DFT results

formula & symmetry & functional & incompressibility [GPa] \\
\hline
PdPtS2 & Pmmm & r2SCAN meta-GGA & 125 \\
Fe1 Ru1 Si2 & P2$_1$, #4 & r2SCAN meta-GGA & 202 \\
Mg1 S2 Sb2 Se2 & Pnma, #62 & r2SCAN meta-GGA & 24 \\
Na1 O6 Sc1 Ti2 & C2/c, #15 & r2SCAN meta-GGA & 81 \\